Simulation summary

## rhombohedral CH3O3PPb in R-3, No. 148
r²SCAN+rVV10 results
shear modulus: 11.0 GPa
Young's modulus: 26.5 GPa
Poisson ratio: 0.21
density: 3.97 g/cm³
hydrostatic bulk modulus: 12.0 GPa
universal anisotropy index: 2.7